Computed values

orthorhombic Al2 Cu1 Ni2 Pd1 (Amm2, orthorhombic) by MACE-MPA-0 (machine-learned potential) (remark: without LO-TO splitting) => maximum zone-center phonon frequency (no LO-TO splitting) 313 cm-1
tetragonal Ba2 Bi1 I1 (P4/mmm, tetragonal) by PET-OMat-S (machine-learned potential) => softest optical mode frequency at q = 0 (negative if unstable) 27.74 cm-1